Computed values

At the DFT (r2SCAN) level, YFe2Al2 [I4/mmm] (spins ferromagnetic) (remark: doubtful) shows a formation energy of -0.11 eV per atom.

According to DFT (r2SCAN), Sn2SiSe3S [Cm] (Cm order with 39% unlike pairs) has a formation energy of -0.45 eV per atom.

At the DFT (r2SCAN) level, Cs2GaH4F [P4/mmm] shows a formation energy of -0.76 eV per atom.

At the vdW-DF2 level, Al4N3P [Amm2] shows a formation energy of -1.15 eV per atom.

According to DFT (r2SCAN), NaAuH2S2 [Pm] has a formation energy of -0.39 eV per atom.

According to optPBE-vdW, Hf2CoNiSi4 [Pm] (remark: doubtful: it includes the strain energy of another functional's geometry) has a formation energy of -0.51 eV per atom.

According to DFT (r2SCAN), CeAsSb [P4/nmm] has a formation energy of -1.08 eV per atom.

According to hybrid DFT (HSE06), PtZn3 [I4/mmm] has a formation energy of -0.50 eV per atom.

According to MACE-MPA-0 (machine-learned potential), CuAgAl2S2Te2 [C2] (P1 configuration, 50% heteroatomic pairs) has a formation energy of -0.52 eV per atom.

At the DFT (r2SCAN) level, Sr2Bi2O7 [C2/m] shows a formation energy of -1.72 eV per atom.

At the DFT (r2SCAN) level, GaAlBP3 [Cm] shows a formation energy of -0.43 eV per atom.

At the RPA@r²SCAN level, Zn2Al3 [P-3m1] shows a formation energy of 0.16 eV per atom.

According to MACE-MPA-0 (machine-learned potential), LaFeIrSi2 [I-4m2] has a formation energy of -0.85 eV per atom.

According to DFT (r2SCAN), CsNiF3 [Pm-3m] (remark: not the ground state) has a formation energy of -2.52 eV per atom.

At the MACE-MPA-0 (machine-learned potential) level, CoAu2Sn4 [C2/m] shows a formation energy of -0.12 eV per atom.

According to DFT (r2SCAN), CoPtPd2Si4 [Pm] has a formation energy of -0.55 eV per atom.